| formula | symmetry | system | functional | remark | result |
|---|---|---|---|---|---|
| Ti3ScAs2 | I4mm | - | SCAN | - | density of states within about 0.4 eV of the Fermi level 0.785 states/eV per atom |
| Zr3S3Se2Te | Cm | sheet, 1 layer | r²SCAN+D3(BJ) | - | cleavage energy 0.3 J/m2 |
| ReWTaS6 | Cm | sheet, number of layers: 3 | vdW-DF2 | doubtful | ionization energy 5.6 eV |
| cesium hexafluoroiodate(V) | R-3 | Cl-on-F substitution, on 1 of 18 sublattice sites | GGA-PBEsol | - | substitution energy 1.7 eV |
| HfMg2O4(110) surface | C2/m | 12.6 Å slab | HSE | - | ionization energy 6.6 eV |
| Ba2SnTe3 | C2/c | (001) surface, 9.0 Å film | r²SCAN | - | surface energy 0.3 J/m2 |
| GaTa5B2 | Fmmm | neutral Ga-on-Ta antisite defect (3-fold site), supercell of 32 atoms | r²SCAN | - | density of states within about 0.4 eV of the Fermi level 0.438 states/eV per atom |
| Zr2Pd3PtSi4 | C222 | - | r²SCAN | - | density of states within about 0.4 eV of the Fermi level 0.493 states/eV per atom; energy of mixing from ZrPt2Si2 and ZrPd2Si2 in the I4/mmm structure -7.438 meV/atom |
| Na2KP(110) surface | Fm-3m | 12.7 Å slab | LAK | - | electron affinity 2.4 eV |
| AuCuLaGe2(100) surface | I-4m2 | 10.7 Å slab | GGA-PBEsol | - | work function 4.0 eV |
| Pt4TiS10 | P-3m1 | neutral Pt vacancy (site 2 of 2), relative to the pure elements, supercell of 45 atoms | r²SCAN+D3(BJ)-ATM | - | formation energy 5.0 eV |
| In2Mg(010) surface | Cm | 6.7 Å slab | HSEsol | - | calculated band gap 0.0 eV |
| astatine | - | substitutional Te dopant in a sheet, on 1 of 32 sublattice sites | LDA | - | electron affinity 5.9 eV |
| Cu2K2Si3C | I4mm | - | r²SCAN | - | formation energy 0.6 eV/atom |
| NiLiF3 | R-3 | - | HSE | - | calculated widest gap near the Fermi level 6.379 eV; calculated gap between filled and empty levels 6.379 eV; largest spin moment on one atom 1.782 μB |
| Al5PAsSb3 | R3m | - | GGA-PBEsol | - | lowest optical phonon at the zone centre (negative if imaginary) 39.18 cm⁻¹ |